Computed values

1. Chevrel-phase Mo$_{6}$TlS$_{8}$, Se$_\text{S}$ (3-fold site), 1 in 16: r2SCAN cell length a 9.334 Å, c-axis length 11.79 Å, doped-site bond distance d$_{avg}$, averaged over the 3 nearest neighbours 2.503 Å, ΔV$_{atom}$/V$_{atom}$ 1.142 %
2. vanadium tungsten nitride VW$_{3}$N$_{4}$ in Pmm2: HSE06 density of states N(E) averaged over approximately E$_{F}$ ± 0.4 eV 0.405 states/eV per atom
3. lithium rhenium bromide Li$_{2}$ReBr$_{6}$ in P$\bar{3}$1m, free-standing 2D crystal, 1 layer: r2SCAN (remark: not the ground state) magnetization M 0.33 Bohr magnetons per atom
4. IrNi5Zn4 in P4/mmm: PBEsol (remark: without LO-TO splitting) maximum zone-center phonon frequency (no LO-TO splitting) 266 cm⁻¹
5. In$_{2}$SeS in P2/m: PBEsol formation energy from the elements -0.50 eV per atom
6. RbTcF6 in R-3m: r2SCAN cell length a 7.662 Å, mass density 3.862 g/cm3, mean nearest-neighbour distance 2.006 Å
7. calcium tin sulfide CaSnS$_{2}$ in P4/nmm, (101) facet, 7.6 Å film: MACE-MPA-0 (machine-learned potential) E$_{surf}$ 0.44 J/m²
8. CsCl-type RuSi in Pm$\bar{3}$m, Pb$_\text{Ru}$, 25% Pb: optB88-vdW density of states N(E) averaged over approximately E$_{F}$ ± 0.4 eV 0.427 states/eV per atom